Al11Ga in P6/mmm
functional: DFT (r2SCAN)
4s orbital population per Ga atom (occupied states): 1.3
band center ε_4s − EF of occupied Ga states: -5.04 eV
4p orbital population per Ga atom (occupied states): 1.9
band center ε_4p − EF of occupied Ga states: -4.05 eV
3p orbital population per Al atom (occupied states): 2.0
band center ε_3p − EF of occupied Al states: -4.49 eV

Pd2Pt9Sb in P4/mmm
functional: DFT (r2SCAN)
reflectivity for light of wavelength 450 nm: 63 %
reflectivity for light of wavelength 550 nm: 67 %
reflectivity for light of wavelength 633 nm: 70 %
reflectivity for light of wavelength 650 nm: 71 %

SeSiY2 in I4_1/amd
functional: DFT (r2SCAN)
4d orbital population per Y atom (occupied states): 2.0
band center ε_4d − EF of occupied Y states: -2.56 eV
3p orbital population per Si atom (occupied states): 3.3
band center ε_3p − EF of occupied Si states: -1.31 eV
4p orbital population per Se atom (occupied states): 4.6
band center ε_4p − EF of occupied Se states: -4.03 eV

O2SbU2 in I4/mmm
functional: DFT (r2SCAN)
real relative permittivity (n² − k²) at 633 nm: 4.8
absorptive part ε2 of the complex permittivity for 633 nm light: 8.6

In6O12W in R-3
functional: DFT (r2SCAN)
ab-plane effective electron mass: 0.28 mₑ
conduction-band effective mass along c: 0.28 mₑ

AsC2GaSc4 in P-6m2
functional: DFT (r2SCAN)
dNN(Sc–C): 2.28 angstrom
dNN(Sc–As): 2.85 angstrom
dNN(Sc–Ga): 3.07 angstrom

4H-Ge in P63/mmc
functional: DFT (r2SCAN)
ab-plane effective electron mass: 0.081 mₑ
conduction-band effective mass along c: 1.3 mₑ
measured: Ge (Fd-3m): electron mass 1.64 m_e (heavy electrons (larger of two masses)), electron mass 0.082 m_e (light electrons (smaller of two masses))

Ag5PdSe5 in C2/m
functional: DFT (r2SCAN)
mean Bader basin volume V_Bader of Ag: 20.4 Å³
mean Bader basin volume V_Bader of Pd: 16.0 Å³
mean Bader basin volume V_Bader of Se: 23.1 Å³

BiLaO2S in P3m1
functional: DFT (r2SCAN)
5d orbital population per La atom (occupied states): 1.3
La 5d-band center vs. VBM (occupied states): -2.53 eV
4f orbital population per La atom (occupied states): 0.2
La 4f-band center vs. VBM (occupied states): -1.59 eV
6s orbital population per Bi atom (occupied states): 1.9
Bi 6s-band center vs. VBM (occupied states): -8.50 eV

Cs2O4PaRb in P2/m
functional: DFT (r2SCAN)
valence-band separation Ev1 − Ev2: 0.63 eV

ordered Hg0.25Cd0.75Se in P-43m
functional: GW (G0W0 from r²SCAN)
calculated energy band gap: 1.14 eV

H5Na3Ni in Cmcm
functional: DFT (r2SCAN)
pressure derivative of the band gap: -6.0 meV/GPa
calculated change in band gap per unit volumetric strain: 0.20 eV
calculated V(∂Eg^dir/∂V): -0.62 eV
bulk modulus: 33.0 GPa